First-principles data

ZrF<sub>4</sub> in solid form, framework structure, space group P42/m, 8 formula units per primitive cell by rev-vdW-DF2 → ρ<sub>calc</sub> 4.531 g/cm³, lattice constant a 7.948 Å, lattice constant c 7.761 Å, lowest Γ-point optical phonon wavenumber 73 cm⁻¹
wurtzite Al<sub>0.75</sub>Sc<sub>0.25</sub>N with 8.33% La on the cation sublattice, (0001) film at 0% biaxial strain, one quasi-random Al32Sc12La4N48 cell by r2SCAN+rVV10 → crystal density 3.809 g/cm³, effective frequency of polar phonons polarised perpendicular to c 551 cm⁻¹, effective polar phonon frequency parallel to c 446 cm⁻¹
polar Pca2₁ phase of ZrO<sub>2</sub> with 6.25 cat.% Sr and compensating vacancies on 3.12% of O sites, (001) film at -2% biaxial strain, one quasi-random Zr30Sr2O62 cell by r2SCAN+rVV10 → crystal density 6.045 g/cm³, effective IR-active phonon frequency 308 cm⁻¹
Li and In co-doped wurtzite ZnO (25% and 25% of cation sites, respectively), stress-free, one quasi-random Zn24Li12In12O48 cell by r2SCAN+rVV10 → crystal density 5.439 g/cm³, effective frequency of polar phonons polarised perpendicular to c 341 cm⁻¹, effective polar phonon frequency parallel to c 291 cm⁻¹
HfAl [Cmcm], randomly placed Al atoms on Hf sites, 6.2 per 100 lattice sites, or 12% of the Hf sites by DFT (PBEsol) → crystal density 8.51 g/cm³, volumetric strain with respect to the ideal crystal with an equal number of sites (error bar of at least 0.5 percentage points) -1.5 %
solid Cu2(C9H18N2)2(OtBu)2 (C9H18N2 has SMILES CC(C)N1[C-]=[N+](C(C)C)CC1), molecular crystal, space group P21/c, 2 formula units per primitive cell by rev-vdW-DF2 → ρ<sub>calc</sub> 1.272 g/cm³, cell edge length parallel to the unique axis 8.499 Å
NiAl [Pm-3m], randomly placed interstitial C atoms, 11.8 per 100 lattice sites, begun on the site that a learned potential chose by DFT (PBEsol) (remark: the interstitials may not be on their most stable site; many interstitials left their starting site; many defects may have changed form on relaxing; a cell changed shape, which a film might not allow) → crystal density 5.72 g/cm³, volumetric strain with respect to the ideal crystal with an equal number of sites (error bar of at least 0.5 percentage points) 9.8 %
wurtzite AlN with 8.33% Y on the cation sublattice, (0001) film at -1% biaxial strain, one quasi-random Al44Y4N48 cell by r2SCAN+rVV10 → crystal density 3.563 g/cm³, effective frequency of polar phonons polarised perpendicular to c 651 cm⁻¹, effective polar phonon frequency parallel to c 582 cm⁻¹
solid Cu(C13H25N2)(C8H18Si2) (C13H25N2 has SMILES CC(=CC(C)=NCC(C)C)[N-]CC(C)C, C8H18Si2 has SMILES C[Si](C)(C)C#C[Si](C)(C)C), molecular crystal, space group P-1, 2 formula units per primitive cell by rev-vdW-DF2 → ρ<sub>calc</sub> 1.161 g/cm³, lowest Γ-point optical phonon wavenumber 22 cm⁻¹
solid Ti(C9H7)(NMe2)Cl2 (C9H7 has SMILES c1cc[c-]2cccc2c1), molecular crystal, space group P212121, 4 formula units per primitive cell by rev-vdW-DF2 → ρ<sub>calc</sub> 1.558 g/cm³, shortest cell axis length 7.463 Å, median of the three unit-cell edge lengths 11.969 Å, largest unit cell dimension 13.269 Å
polar orthorhombic (Pca21) Hf0.5Zr0.5O2 with Sr on 6.25% of the cation sites and compensating vacancies on 3.12% of the O sites, (111) film at +2% biaxial strain, one quasi-random Hf15Zr15Sr2O62 cell by r2SCAN+rVV10 → crystal density 7.792 g/cm³, effective IR-active phonon frequency 261 cm⁻¹
Ca-doped tetragonal (P42/nmc) Hf<sub>0.5</sub>Zr<sub>0.5</sub>O<sub>2</sub> with Ca on 3.12% of cation sites and compensating vacancies on 1.56% of O sites, clamped to the polar phase's (111) plane at 0% biaxial strain, in its own lowest orientation, one quasi-random Zr16Hf15CaO63 cell by r2SCAN+rVV10 → crystal density 8.066 g/cm³, effective IR-active phonon frequency 181 cm⁻¹